Formula  System  Method  Remark  Force pulling the Cu back (at 13.99 fs) [eV/Å]  Force pulling the Cu back (at 25.69 fs) [eV/Å]  Force pulling the Cu back (at 40.74 fs) [eV/Å]  Force pulling the Cu back (at 57.29 fs) [eV/Å]  Force pulling the Cu back (at 76.2 fs) [eV/Å]  Force pulling the Cu back (at 95.81 fs) [eV/Å]
copper (111) (clean starting surface, added fluorine coverage 1.5 nm⁻²)  recoil ejection of Cu from the surface, kick along the outward normal to the Cu atom, which has 9 Cu-Cu and 1 Cu-F bonds to the surface and lies 1.40 Å below the highest atom, 0.66 nm² cell at 0 K, one trajectory after a recoil of 5.706 eV  r2SCAN molecular dynamics  may be off, as the trajectory didn't conserve energy well  1.74  1.51  1.30  1.62  1.55  1.12